Computed values

orthorhombic In<sub>2</sub>AlAg (#38) by DFT (r2SCAN) => cell volume per atom 21.9 Å^3/atom
hexagonal Ca<sub>3</sub>Sr<sub>3</sub>As<sub>4</sub>P<sub>2</sub> (#189) by DFT-LDA => cell volume per atom 26.2 Å^3/atom